Q: What does r2SCAN with HSE06 band edges give for interstitial H in diamond cubic Si (space group Fd-3m) (in the growth that favours it most) (remark: further charges may be stable)?
A: The E_form at the VBM (q = +1) is 1.49 eV, the E_form at the VBM (q = 0) is 2.36 eV and the E_form at the VBM (q = -1) is 3.17 eV.